GGA-PBE run on geikielite (MgTiO3) in R-3 finished: shear modulus (Hill average) = 83.93 GPa, Young's modulus (Hill average) = 214.4 GPa, elastic constant C11 = 311.5 GPa, elastic constant C12 = 131.2 GPa, elastic constant C13 = 80.23 GPa
MACE-MPA-0 (machine-learned potential) run on Cu4Co3Ni in P4/mmm finished: shear modulus (Hill average) = 67.27 GPa, Young's modulus (Hill average) = 176.9 GPa, elastic constant C11 = 288.0 GPa, elastic constant C12 = 78.00 GPa, elastic constant C13 = 127.4 GPa, elastic constant C33 = 197.0 GPa
PET-OMAD-S (machine-learned potential) run on YSc3Al3N7 in R3m finished: shear modulus (Hill average) = 148.1 GPa, Young's modulus (Hill average) = 359.3 GPa, elastic constant C11 = 425.2 GPa, elastic constant C12 = 119.1 GPa, elastic constant C13 = 76.45 GPa, elastic constant C33 = 481.2 GPa
PET-MAD-S 1.6 (machine-learned potential) run on face-centered cubic Pd finished: shear modulus (Hill average) = 39.28 GPa, Young's modulus (Hill average) = 109.6 GPa, elastic constant C11 = 199.1 GPa, elastic constant C12 = 161.8 GPa, elastic constant C44 = 64.27 GPa, Poisson's ratio (Hill average) = 0.395; vs experimental value: shear modulus 46 GPa, Young's modulus 123 GPa (polycrystal, conventional grain size), C11 227.1 GPa (cubic, single crystal), C12 176 GPa (cubic, single crystal, 298 K, adiabatic), C44 71.37 GPa (single crystal, 293 K, ultrasonic), Poisson's ratio 0.39 (296 K, annealed)
DFT-LDA run on Rb2BaZnF6 in P4/mmm finished: shear modulus (Hill average) = 14.62 GPa, Young's modulus (Hill average) = 40.28 GPa, elastic constant C11 = 122.8 GPa, elastic constant C12 = 20.43 GPa, elastic constant C13 = 20.19 GPa
PET-OMat-S (machine-learned potential) run on In7GaNSb7 in Cm finished: shear modulus (Hill average) = 17.75 GPa, Young's modulus (Hill average) = 46.11 GPa
PET-MAD-S 1.6 (machine-learned potential) run on TiWCP in R3m finished: shear modulus (Hill average) = 111.2 GPa, Young's modulus (Hill average) = 283.7 GPa, elastic constant C11 = 350.7 GPa, elastic constant C12 = 136.2 GPa, elastic constant C13 = 143.6 GPa, elastic constant C33 = 344.5 GPa
PET-OMAD-S (machine-learned potential) run on MgHfP2 in R-3m finished: shear modulus (Hill average) = 48.07 GPa, Young's modulus (Hill average) = 122.5 GPa, elastic constant C11 = 162.7 GPa, elastic constant C12 = 45.63 GPa, elastic constant C13 = 64.13 GPa, elastic constant C33 = 142.0 GPa
TPSS run on diamond-structure Si, under 8 GPa finished: shear modulus (Hill average) = 66.12 GPa, Young's modulus (Hill average) = 168.6 GPa, elastic constant C11 = 189.6 GPa, elastic constant C12 = 92.25 GPa, elastic constant C44 = 81.18 GPa; vs experimental value: Si (Fd-3m) at ambient pressure: shear modulus 66.2 GPa, Young's modulus 160 GPa (300 K, nominal value), C44 80 GPa (single crystal, 300 K); Si (cubic, Fd-3m) at ambient pressure: C11 165.6 GPa (single crystal); Si (diamond, Fd-3m) at ambient pressure: C12 63.9 GPa (single crystal, pure)
PET-OMat-S (machine-learned potential) run on S2MoO9 in Cmmm finished: shear modulus (Hill average) = 123.0 GPa, Young's modulus (Hill average) = 290.6 GPa
GGA-PBEsol run on MgTiGeO5 in Amm2 finished: shear modulus (Hill average) = 75.05 GPa, Young's modulus (Hill average) = 196.3 GPa, Poisson's ratio (Hill average) = 0.308, longitudinal speed of sound in a polycrystal = 8.004 km/s, transverse speed of sound in a polycrystal = 4.216 km/s
SevenNet-0 (machine-learned potential) run on SrHf7 in Pmm2 (remark: doubtful: it relaxed to a cell whose proportions differ from the given one's by over 8%) finished: shear modulus (Hill average) = 16.85 GPa, Young's modulus (Hill average) = 47.27 GPa
MACE-MPA-0 (machine-learned potential) run on B2 PdAl finished: shear modulus (Hill average) = 41.14 GPa, Young's modulus (Hill average) = 113.1 GPa, elastic constant C11 = 170.8 GPa, elastic constant C12 = 139.5 GPa, elastic constant C44 = 76.79 GPa, Poisson's ratio (Hill average) = 0.374
SevenNet-0 (machine-learned potential) run on CoPdGe in P4/nmm finished: shear modulus (Hill average) = 31.45 GPa, Young's modulus (Hill average) = 88.65 GPa, elastic constant C11 = 174.9 GPa, elastic constant C12 = 144.6 GPa, elastic constant C13 = 141.7 GPa, elastic constant C33 = 305.0 GPa
PET-MAD-S 1.6+D3(BJ) (machine-learned potential) run on ZnO in F-43m finished: shear modulus (Hill average) = 38.33 GPa, Young's modulus (Hill average) = 106.0 GPa, elastic constant C11 = 172.3 GPa, elastic constant C12 = 138.8 GPa, elastic constant C44 = 65.97 GPa, Poisson's ratio (Hill average) = 0.382; vs experimental value: ZnO (P63mc): Young's modulus 120 GPa (303 K), Poisson's ratio 0.36 (polycrystal, 298 K); ZnO (wurtzite, P63mc): shear modulus 45 GPa
GGA-PBE run on YGe2NbO8 in I-4 finished: shear modulus (Hill average) = 67.94 GPa, Young's modulus (Hill average) = 181.0 GPa, elastic constant C11 = 337.8 GPa, elastic constant C12 = 152.5 GPa, elastic constant C13 = 112.1 GPa
MACE-MPA-0 (machine-learned potential) run on ZrPtNi2Si4 in Pm finished: shear modulus (Hill average) = 40.73 GPa, Young's modulus (Hill average) = 111.4 GPa, Poisson's ratio (Hill average) = 0.368, longitudinal speed of sound in a polycrystal = 5.183 km/s, transverse speed of sound in a polycrystal = 2.368 km/s, elastic Debye temperature = 324.0 K
PET-OMat-S (machine-learned potential) run on Au2CoSn in P-6m2 (remark: not the ground state; doubtful: it relaxed to a cell whose proportions differ from the given one's by over 8%) finished: shear modulus (Hill average) = 12.64 GPa, Young's modulus (Hill average) = 36.09 GPa, elastic constant C11 = 88.32 GPa, elastic constant C12 = 81.34 GPa, elastic constant C13 = 77.58 GPa, elastic constant C33 = 103.9 GPa
MACE-MPA-0 (machine-learned potential) run on Ir2PtCoSi4 in Pm finished: shear modulus (Hill average) = 89.23 GPa, Young's modulus (Hill average) = 232.8 GPa, Poisson's ratio (Hill average) = 0.305, longitudinal speed of sound in a polycrystal = 5.351 km/s, transverse speed of sound in a polycrystal = 2.837 km/s, elastic Debye temperature = 391.1 K
DFT-LDA run on InGa2N3 in P3m1 finished: shear modulus (Hill average) = 83.13 GPa, Young's modulus (Hill average) = 215.5 GPa, elastic constant C11 = 304.8 GPa, elastic constant C12 = 111.7 GPa, elastic constant C13 = 96.23 GPa
PET-OMAD-S+D3(BJ) (machine-learned potential) run on Mo4S7Se in Cm finished: shear modulus (Hill average) = 49.52 GPa, Young's modulus (Hill average) = 122.7 GPa, Poisson's ratio (Hill average) = 0.239
GGA-PBEsol run on MgCdS2 in P3m1 finished: shear modulus (Hill average) = 16.37 GPa, Young's modulus (Hill average) = 44.96 GPa, elastic constant C11 = 84.38 GPa, elastic constant C12 = 51.95 GPa, elastic constant C13 = 44.33 GPa
PET-OMAD-S (machine-learned potential) run on YInN2 in P4/nmm finished: shear modulus (Hill average) = 102.8 GPa, Young's modulus (Hill average) = 253.9 GPa, elastic constant C11 = 280.8 GPa, elastic constant C12 = 67.84 GPa, elastic constant C13 = 110.4 GPa, elastic constant C33 = 310.0 GPa
PET-MAD-S 1.6 (machine-learned potential) run on Ti3Ge2Si in P63/mmc finished: shear modulus (Hill average) = 47.34 GPa, Young's modulus (Hill average) = 124.5 GPa, elastic constant C11 = 141.3 GPa, elastic constant C12 = 84.71 GPa, elastic constant C13 = 102.5 GPa, elastic constant C33 = 152.9 GPa